uncovered (0001) face of ruthenium, surface Ru atom (bonded to 9 Ru, and to 2 C and Ru of the adsorbate; 0.1 Å above the adsorbate-free surface's top heavy atom) beside intact adsorbed (benzene)(1,3-cyclohexadiene)ruthenium, adsorption density 0.99 nm⁻²
functional: r2SCAN+rVV10
remark: partly dissociated, with a bond stretched by over 18%; at best metastable, as a reacted form is lower
d_min(Ru–Ru): 2.64 Å
upper end of the Ru–Ru bond-length range: 2.75 Å
shortest Ru(surface)–C(adsorbate) bond length: 2.33 Å
distance from Ru to its farthest bonded C neighbour in the adsorbate: 2.34 Å
d(Ru_surf–Ru_ads): 2.88 Å